Zn₄Rh₅Ni (P4/mmm)
functional: r2SCAN
formation enthalpy: -0.33 eV per atom

RhMnTiSi (F4̄3m)
functional: r2SCAN
energy above the hull (EAH): 65 meV/atom
cohesive energy: 5.23 eV per atom
density: 7.73 g/cm^3

Sc₂CeRb₃S₆ (C2/m)
functional: r²SCAN+rVV10
average Bader volume per Rb atom: 26.8 Å³
average Bader volume per Ce atom: 20.1 Å³
average Bader volume per Sc atom: 10.5 Å³
average Bader volume per S atom: 31.5 Å³

Cu₂MgCa₂ (C2/c)
functional: r2SCAN
interband contribution to ε2 at 3 eV: 3.7
interband contribution to ε2 at 5 eV: 2.3